Calculated properties

## monoclinic Ca3YZr2N6 (010) in C2/m, monoclinic, 5.0-Å-thick slab
HSE06 results
remark: doubtful: it includes the strain energy of another functional's geometry
surface energy: 2.4 J/m²

## MgRhSi2 in Cmcm, (010) surface, 8.9 Å film
GGA-PBEsol results
surface energy: 1.3 J/m²

## orthorhombic ordered Hg0.2Zn0.8Te (100) in Imm2, orthorhombic, 4.3-Å-thick slab
GGA-PBEsol results
surface energy: 0.2 J/m²

## hexagonal Mo4GaGeC2 (11-20) in P-6m2, hexagonal, 7.7-Å-thick slab
r²SCAN+SOC results
remark: doubtful: it includes the strain energy of another functional's geometry
surface energy: 2.2 J/m²